Calculated properties

A pair made of magnesium replacing silicon and an oxygen interstitial defect in β-Si3N4 [P6_3/m, #176] (lowest-energy configuration for each charge state) was studied in r²SCAN (remark: not checked against measurements), where its P_min (q = -2, EF at VBM), lowest principal value of the elastic dipole tensor Pij (P > 0 for expansion) equals 7.1 eV, its middle eigenvalue of the elastic dipole tensor, charge state -2, EF at the valence band maximum (positive for lattice expansion) equals 20.4 eV and its P_max(q = -2, EF = E_VBM), largest eigenvalue of the elastic dipole tensor (positive = expansion) equals 26.8 eV. Within HSE, a hydrogen interstitial defect in cubic In2O3 (lowest-energy configuration for each charge state) (remark: not checked against measurements) is found to have a P_min (q = +1, EF at VBM), lowest principal value of the elastic dipole tensor Pij (P > 0 for expansion) of 2.8 eV, a middle eigenvalue of the elastic dipole tensor, charge state +1, EF at the valence band maximum (positive for lattice expansion) of 3.4 eV and a P_max(q = +1, EF = E_VBM), largest eigenvalue of the elastic dipole tensor (positive = expansion) of 5.3 eV. A hydrogen interstitial defect in HfO2 [Pca2_1, #29] (lowest-energy configuration for each charge state) was studied in r²SCAN (remark: not checked against measurements), where its P_min (q = +1, EF at VBM), lowest principal value of the elastic dipole tensor Pij (P > 0 for expansion) equals -1.8 eV, its middle eigenvalue of the elastic dipole tensor, charge state +1, EF at the valence band maximum (positive for lattice expansion) equals 3.5 eV and its P_max(q = +1, EF = E_VBM), largest eigenvalue of the elastic dipole tensor (positive = expansion) equals 5.1 eV. Within GGA-PBEsol, a nickel interstitial defect in diamond cubic Si [Fd-3m, #227] (in the lowest-energy configuration along its migration path) (remark: a rival form or path lies close; the same calculation in r2SCAN missed its lab check) is found to have a lowest eigenvalue of the elastic dipole tensor in charge state 0 (positive for lattice expansion) of 1.5 eV, an intermediate eigenvalue of the elastic dipole tensor in charge state 0 (positive for lattice expansion) of 1.5 eV and a largest eigenvalue of the defect force-dipole tensor at charge 0 (positive when the defect expands the lattice) of 2.7 eV. A pair made of phosphorus replacing nitrogen and the nitrogen self-interstitial in α-GaN (lowest-energy configuration for each charge state) was studied in HSE (remark: not checked against measurements), where its P_min (q = -1, EF at VBM), lowest principal value of the elastic dipole tensor Pij (P > 0 for expansion) equals 26.0 eV, its middle eigenvalue of the elastic dipole tensor, charge state -1, EF at the valence band maximum (positive for lattice expansion) equals 27.3 eV and its P_max(q = -1, EF = E_VBM), largest eigenvalue of the elastic dipole tensor (positive = expansion) equals 31.0 eV. Within r²SCAN, hafnium replacing aluminum in L12 Al3Sc [Pm-3m, #221] (remark: not checked against measurements) is found to have a minimum principal component of the elastic dipole tensor (positive = expansive) of 6.2 eV, a median of the three elastic dipole tensor eigenvalues (positive when the crystal tends to expand) of 6.2 eV and a largest principal value of the elastic dipole tensor (positive for lattice expansion) of 8.6 eV. Within DD-r2SCAN, silicon replacing nitrogen in w-AlN (lowest-energy configuration for each charge state) (remark: not checked against measurements) is found to have a lowest eigenvalue of the elastic dipole tensor in charge state 0 (positive for lattice expansion) of 20.4 eV, an intermediate eigenvalue of the elastic dipole tensor in charge state 0 (positive for lattice expansion) of 26.1 eV and a largest eigenvalue of the defect force-dipole tensor at charge 0 (positive when the defect expands the lattice) of 27.4 eV. A hydrogen interstitial defect in ordered Hf0.5Zr0.5O2 [Pc, #7] (ordered phase of the alloy, lowest-energy point on the hopping path) was studied in GGA-PBEsol (remark: a rival form or path lies close; not checked against measurements), where its P_min (q = -1, EF at VBM), lowest principal value of the elastic dipole tensor Pij (P > 0 for expansion) equals -1.8 eV, its middle eigenvalue of the elastic dipole tensor, charge state -1, EF at the valence band maximum (positive for lattice expansion) equals 5.7 eV and its P_max(q = -1, EF = E_VBM), largest eigenvalue of the elastic dipole tensor (positive = expansion) equals 8.9 eV. A pair made of boron replacing carbon and a vacancy on the carbon sublattice in 4H-SiC (lowest-energy configuration for each charge state) was studied in HSE (remark: not checked against measurements), where its lowest eigenvalue of the elastic dipole tensor in charge state 0 (positive for lattice expansion) equals -3.2 eV, its intermediate eigenvalue of the elastic dipole tensor in charge state 0 (positive for lattice expansion) equals 2.5 eV and its largest eigenvalue of the defect force-dipole tensor at charge 0 (positive when the defect expands the lattice) equals 14.8 eV. N on C's site next to Si on C's site in C [Fd-3m] (in its lowest form at each charge) was studied in DD-r2SCAN, where its P_min (q = +1, EF at VBM), lowest principal value of the elastic dipole tensor Pij (P > 0 for expansion) equals 22.2 eV, its middle eigenvalue of the elastic dipole tensor, charge state +1, EF at the valence band maximum (positive for lattice expansion) equals 25.5 eV and its P_max(q = +1, EF = E_VBM), largest eigenvalue of the elastic dipole tensor (positive = expansion) equals 25.5 eV. Within DD-r2SCAN, magnesium replacing aluminum in θ-Al2O3 [C2/m, #12] (lowest-energy configuration for each charge state) (remark: the supercell may bias an open shell's anisotropy; not checked against measurements) is found to have a P_min (q = +1, EF at VBM), lowest principal value of the elastic dipole tensor Pij (P > 0 for expansion) of 5.6 eV, a middle eigenvalue of the elastic dipole tensor, charge state +1, EF at the valence band maximum (positive for lattice expansion) of 11.9 eV and a P_max(q = +1, EF = E_VBM), largest eigenvalue of the elastic dipole tensor (positive = expansion) of 14.1 eV. Within r²SCAN, a silicon interstitial defect in cubic Y2O3 (in the lowest-energy configuration along its migration path) (remark: not checked against measurements) is found to have a P_min (q = +4, EF at VBM), lowest principal value of the elastic dipole tensor Pij (P > 0 for expansion) of 18.3 eV, a middle eigenvalue of the elastic dipole tensor, charge state +4, EF at the valence band maximum (positive for lattice expansion) of 19.8 eV and a P_max(q = +4, EF = E_VBM), largest eigenvalue of the elastic dipole tensor (positive = expansion) of 22.6 eV. Within DD-r2SCAN, interstitial H next to interstitial H in beta-Ga2O3 [C2/m] (in its lowest form at each charge) (remark: the pair may not be bound; not checked against measurements) is found to have a P_min (q = +2, EF at VBM), lowest principal value of the elastic dipole tensor Pij (P > 0 for expansion) of 4.5 eV, a middle eigenvalue of the elastic dipole tensor, charge state +2, EF at the valence band maximum (positive for lattice expansion) of 6.9 eV and a P_max(q = +2, EF = E_VBM), largest eigenvalue of the elastic dipole tensor (positive = expansion) of 10.0 eV. Within r²SCAN, a pair made of carbon replacing silicon and the oxygen self-interstitial in low quartz (SiO2) (lowest-energy configuration for each charge state) (remark: not checked against measurements) is found to have a lowest eigenvalue of the elastic dipole tensor in charge state 0 (positive for lattice expansion) of -8.4 eV, an intermediate eigenvalue of the elastic dipole tensor in charge state 0 (positive for lattice expansion) of -5.0 eV and a largest eigenvalue of the defect force-dipole tensor at charge 0 (positive when the defect expands the lattice) of 10.2 eV. A pair made of carbon replacing nitrogen and a vacancy on the nitrogen sublattice in rock-salt ZrN (in the lowest-energy configuration along its migration path) was studied in r²SCAN (remark: a rival form or path lies close; not checked against measurements), where its minimum principal component of the elastic dipole tensor (positive = expansive) equals 3.8 eV, its median of the three elastic dipole tensor eigenvalues (positive when the crystal tends to expand) equals 3.8 eV and its largest principal value of the elastic dipole tensor (positive for lattice expansion) equals 3.9 eV. The gallium self-interstitial in InGaZnO4 [P2/m, #10] (ordered cations, ground-state configuration in each charge state) was studied in DD-r2SCAN (remark: the same atoms are lower as another defect; not checked against measurements), where its P_min (q = +1, EF at VBM), lowest principal value of the elastic dipole tensor Pij (P > 0 for expansion) equals 18.0 eV, its middle eigenvalue of the elastic dipole tensor, charge state +1, EF at the valence band maximum (positive for lattice expansion) equals 19.6 eV and its P_max(q = +1, EF = E_VBM), largest eigenvalue of the elastic dipole tensor (positive = expansion) equals 39.0 eV.